Simulation summary

Formula  System  Theory  Remark  A_iso(17O) of the atom with the highest spin population, q = +2 [MHz]
a Ga vacancy with added 2 H near the interface of amorphous Al2O3 on amorphous InGaZnO4  2.2 Å into the amorphous InGaZnO4 from interface 1  HSE06  one site in one model; this method missed its lab check  -50.8